First-principles data

When an O atom (bonded to 2 In, 1 Ga and 1 Zn; 3.36 Å from the defect) at an O vacancy (charge 0; the missing O was bonded to 2 In and 1 Zn; nearest metals In at 2.0 Å, Zn at 2.3 Å, In at 2.6 Å, Zn at 2.6 Å and In at 3.0 Å) in amorphous In-Ga-Zn-O (In:Ga:Zn = 2:1:3) is calculated with DFT-r2SCAN (remark: not checked against measurements; a learned potential made the glass; it may ionize in a larger cell; with the core hole its sign may differ), the initial-state contribution to the O 1s binding energy shift from the average over O atoms in the defect-free film is 0.22 eV and the initial-state O 1s core-level shift (CLS) from the same atom's binding energy in the pristine structure is 0.21 eV.

We ran PBEsol on HSE06 geometries on substitutional S (S_Si) in silicon (charge +1, spin 1/2, about Td symmetry, nucleus: S with 4 Si at 2.44 Å, part of the defect, 2.44 Å from the atom with the most spin) (remark: the isotropic part lacks core polarization) and found that its isotropic hyperfine parameter a for ³³S is 263 MHz and its b(³³S) [A∥ = a + 2b] is 0.00 MHz.

We ran RPBE//rev-vdW-DF2 on Ni(CH2CHCH2)2 on the Ni-terminated (100) surface of δ-Ni2Si (axes b < a < c) bearing 4.8 I atoms per nm² (in-plane cell area 1.05 nm²) (remark: the same calculation in rev-vdW-DF2 missed its lab check on clean surfaces; close to its periodic image, so may depend on the cell's size; it binds differently on the clean surface) and found that its adsorption energy relative to that on the clean surface (positive = destabilized) is 2.59 eV.

When the gas-phase reaction Pb(NMe2)3 → Pb(NMe2)2 + NMe2 is calculated with a collision-limit estimate on CCSD(T)//PBE0-D3(BJ) (remark: not checked against measurements; the program warned about an electronic state; at the collision or kT/h limit), the log₁₀ of the upper-bound high-pressure-limit rate coefficient in s⁻¹ at 300 °C is 13.1.

When vacancy-assisted Mg migration in cubic purple plague (space group Fm-3m, no. 225) (replacing aluminum, with an aluminum-site vacancy as its partner) is calculated with optB86b-vdW on r2SCAN geometries (remark: not checked against measurements), the binding energy of the solute–vacancy pair (positive values mean binding) is 0.08 eV.

When the reaction O-Hf(C5H5)(NMe2)2* + H2O → O-Hf(C5H5)(NMe2)(OH)* + HNMe2 (co-reactant's ligand exchange; following O-H* + HfCp(NMe2)3 → O-Hf(C5H5)(NMe2)2* + HNMe2; the grafted Hf is bonded to one O of the surface) on amorphous Ta2O5 with 4.7 OH/nm² (A = 1.27 nm² per surface cell) is calculated with RPBE//r2SCAN+rVV10 (remark: r2SCAN+rVV10 missed its lab check on barriers; a higher saddle may lie on the way; a lower path may exist; one patch of a glass that a learned potential made; other bonds change too; the barrier may be largely the molecule's release from another site; the path ends above the lowest product, and the step's own rise may be far lower; the starting surface has a lower form), the overall energy barrier including desorption (largest rise from any state to a later one) is 0.55 eV.

We ran DFT-r2SCAN on vacancy-assisted Ge migration in hexagonal tantalum diboride (space group P6/mmm, no. 191) (replacing tantalum, with a tantalum-site vacancy as its partner) (remark: not checked against measurements; the ideal crystal is unstable in this method; activation energies built on it missed their lab check) and found that its barrier to migration parallel to the (001) plane is 4.51 eV, its E_m (3D), upper bound is 7.99 eV and its highest saddle-point energy for solute jumps, relative to the most stable solute–vacancy pair is 0.74 eV.

When Sc on Hf's site next to interstitial H in HfO2 (space group Pca21) (charge 0, C1 symmetry, local vibrational mode: the highest of 3, mainly a stretch of O-H) is calculated with DFT-r2SCAN, the vibrational frequency in the harmonic approximation is 3621 cm⁻¹, the harmonic frequency with the defect's H replaced by D is 2633 cm⁻¹ and the harmonic wavenumber after ¹⁶O → ¹⁸O isotopic substitution of one oxygen atom 0.97 Å from the defect's hydrogen is 3610 cm⁻¹.

When a Ca–N defect pair (Ca_La–N_O) in rhombohedral perovskite lanthanum aluminate (energetically preferred configuration in each charge state) is calculated with DFT-HSE06 (remark: rough, as the host's stress is far from linear; the supercell may bias an open shell's anisotropy; depends on the cell's size; not checked against measurements), the minimum principal component of the elastic dipole tensor, charge state +3, Fermi level at the valence band maximum (positive for expansion) is 2.2 eV, the median eigenvalue of P_ij for q = +3 and E_F = E_v (positive = lattice expansion) is 8.1 eV and the largest principal value of the elastic dipole tensor in charge state +3 with the Fermi level at the VBM (positive for lattice expansion) is 26.7 eV.

When an O atom (in CH3AlClO3; bonded to H and O; accepting an H bond from O, donating an H bond to Cl) of the adsorbed product of the step O-AlMeCl* + O3 → O-AlCl(CH2-OOOH)* (earlier: AlMe2Cl monomer binds at O-H and loses Me as CH4) on hydroxylated α-Al2O3(0001), with 15.3 bridging OH per nm² (coverage 0.73 per nm²) is calculated with PBEsol ΔSCF on r2SCAN+rVV10 geometries (remark: its lab check passed, but had no case like this; the product may have lower forms; less sure, as electrons probably drifted into a level that the hole pulls down), the binding energy E_b of the oxygen 1s level with respect to the vacuum level of the surface without adsorbates (calibrated to one measured line) is 537.13 eV and the O 1s chemical shift referenced to the substrate's own O 1s line is 2.79 eV.

We ran r2SCAN+rVV10 with HSE06 band edges on substitutional Ge on the Zn site (Ge_Zn) in tetragonal ordered Mg0.5Zn0.5Se (space group P-4m2, no. 115) (chemically ordered alloy) (remark: the host's gap may be too narrow) and found that its (+1/+2) double donor level above the valence band is 1.10 eV, its (+1/+2) double donor level below the conduction band is 1.84 eV, its (0/+1) donor level above the valence band is 1.43 eV and its (0/+1) donor level below the conduction band is 1.52 eV.

When h-BN-like AlN constrained to flat layers with 16.7% cation-site Y forming continuous columns along [0001] (fully relaxed Al40Y8N48 supercell) is calculated with r2SCAN+rVV10 (remark: not checked against measurements), the energy difference from the wurtzite phase, E − E_wurtzite is 303.5 meV per formula unit.

When Co(CO)3(NO)* dissociation to Co(CO)3* and NO* on the Si-terminated CoSi2(111) surface at a precoverage of 5.4 Co nm⁻² (in-plane cell area 1.12 nm²) is calculated with harmonic transition-state theory on r2SCAN+rVV10//rev-vdW-DF2 (remark: the same calculation in rev-vdW-DF2 missed its lab check on clean surfaces' barriers; may include the slab's own magnetism; an adsorbed state may be short-lived; it may split as it lands; may be too fast, as any rise to the separated fragments isn't counted), the log10 of the rate constant of the forward reaction in s⁻¹ at 200 °C is 6.3, the log10 of the rate constant of the forward reaction in s⁻¹ at 300 °C is 7.6 and the log10 of the rate constant of the forward reaction in s⁻¹ at 400 °C is 8.4.

When an O atom (bonded to 1 Ga and 2 Zn; 3.90 Å from the defect) at interstitial H (charge +1; as a hydroxyl; nearest metals Ga at 2.3 Å, Ga at 2.5 Å, Zn at 2.6 Å, Ga at 2.6 Å and Zn at 3.1 Å) in amorphous gallium-zinc oxide (5:1 Ga:Zn) is calculated with LAK on r2SCAN geometries (remark: such values missed their lab check; a learned potential made the glass), the ¹⁷O quadrupole coupling constant (C_Q) is 4.41 MHz.

We ran PBEsol on r2SCAN geometries on one impact of a neutral 25 eV Ar atom on GaN(0001) covered with ¾ Cl per top-layer Ga (perpendicular impact 0.1 Å from the topmost atom (Cl), trajectory 0.13 Å from Cl at +2.1 Å relative to the top and 0.40 Å from Ga at the top, substrate T = 0 K) (remark: not checked against measurements; one trajectory, not a mean; too near zero to tell its sign) and found that its energy of the relaxed post-impact slab and all outgoing species at rest, relative to the initial slab plus the isolated projectile is 0.04 eV.

When a Si atom (bonded to 3 Si at 2.39 to 2.44 Å; 0.0 Å from the defect's centre; 0.2 Å into the Si from the Si/SiO2 interface at the channel's upper face) at a Si dangling bond (backed by three Si) (charge -1; 0.2 Å into the Si from the Si/SiO2 interface at the channel's upper face) in a stack of ZrO2-on-SiO2 dielectric stack on the (001) surface of silicon is calculated with DFT-HSE06 (remark: one small model of the interface), the silicon partial atomic charge (IAO scheme, ground state) is -0.32 e.

When an Rh atom inserted into amorphous GeO2 (charge state -1, E_F at midgap, averaged over the lowest-energy site of each cell) is calculated with DD-PBE0 on r2SCAN geometries (remark: not checked against measurements; a learned potential made the glass), the solution energy with a gas-phase Rh atom as reference is 0.35 eV.

When substitutional Ti on the Al site (Ti_Al) in aluminum nitride (electrically neutral, paramagnetic with 1 unpaired e⁻) is calculated with PBEsol (partly with r2SCAN force constants) + T-matrix (remark: not checked against measurements; leaves out scattering by the defect's spin or reorientation; the force constants are rough; sensitive to a small gap between the defect's levels), the lowest-lying phonon scattering resonance frequency, phase-shift derived, sharp or broad is 3.5 THz.

We ran TASK on r2SCAN+rVV10 geometries on a shorted metal-ferroelectric-metal structure of Pca2_1 HfO2(111) with Ru(0001) as top and bottom electrodes (6 cation planes thick, hcp Ru strained to fit the film, abrupt single-domain model, polarization counted from cubic fluorite, with 1/2 O added and 1/2 H added for each outermost cation at its top interface, polarized away from the top interface) (remark: not checked against measurements) and found that its electron barrier shift ΔΦ_e at the upper interface (nonstoichiometric minus stoichiometric) is 0.52 eV.

When a Sr–Ti defect pair (Sr_Hf–Ti_Hf) in ordered Hf0.5Zr0.5O2 (space group Pc, no. 7) (polar orthorhombic phase, Hf and Zr in alternate (001) planes, charge -1, spin 1/2, about C1 symmetry, nucleus: Zr with 7 O at 2.02 to 2.30 Å, 3.97 Å from the atom with the most spin) is calculated with r2SCAN on HSE06 geometries (remark: this charge is never the stable one), the ⁹¹Zr quadrupole coupling constant C_Q is 22.1 MHz and the local spin population from Voronoi analysis is 0.009 electrons.

When one impact of a neutral 5 eV Cl atom on bare Ru(0001) surface (normal incidence, impact line 0.77 Å from a top Ru atom and 1.30 Å from another Ru atom 2.0 Å below the top, slab at 0 K) is calculated with PBEsol on r2SCAN geometries (remark: not checked against measurements; one trajectory, not a mean), the energy of the relaxed slab containing the Cl, plus the ejecta at rest, minus that of the untouched slab and the free projectile is -4.18 eV.

When the (V_O + F) complex near the SiO2/4H-SiC interface, polar faces (in a-SiO2 0.7 Å from interface 2, the C-face 4H-SiC(000-1)/a-SiO2 interface) is calculated with HISS (remark: one site in one model; not checked against measurements), the dissociation energy for release of a free F atom, defect charge q = +1 in both initial and final states is 5.05 eV.

When a Hf atom (bonded to 3 N and 5 C, and to O of the surface) of intact adsorbed HfCp(NMe2)3 on bare (0001)-oriented slab of hexagonal La2O3 (θ = 0.83 nm⁻²) is calculated with HSE06 ΔSCF on r2SCAN+rVV10 geometries (remark: its lab check passed, but had no case like this; its calibration, in a metal, may not carry over; a little less sure, as it converged slowly; less sure for a transition metal in a compound), the binding energy E_b of the hafnium 4f7/2 level with respect to the vacuum level of the surface without adsorbates (calibrated to one measured line) is 20.51 eV.

When aqueous In-P scission with HF as the etching species (In(OH)2(H2O)-PH2 cluster for InP) (3 extra explicit H2O, [etchant] = 1 M, incoming ligand coordinates to the metal first) is calculated with PBE0-D3(BJ)/SMD//B3LYP-D4 (remark: this method missed its lab check; includes the metal's uptake of water; the metal may hold too few waters), the relative Gibbs energy of the post-reaction complex (25 °C, separated reactants as zero) is 17.7 kJ/mol.